crystal & symmetry & theory & result \\
\hline
Sr2Pd4GaGe3 & P-4m2 & r2SCAN meta-GGA & imaginary part of the dielectric constant due to interband transitions at 0.5 eV 83; imaginary part of the dielectric constant due to interband transitions at 0.75 eV 51; imaginary part of the dielectric constant due to interband transitions at 1 eV 32; imaginary part of the dielectric constant due to interband transitions at 1.25 eV 24; imaginary part of the dielectric constant due to interband transitions at 1.5 eV 17; imaginary part of the dielectric constant due to interband transitions at 2 eV 9.7 \\
tetragonal Mg$_3$HfZn$_4$ & I4/mmm, #139 & r2SCAN meta-GGA & imaginary part of the dielectric constant due to interband transitions at 3 eV 20; imaginary part of the dielectric constant due to interband transitions at 5 eV 4.6 \\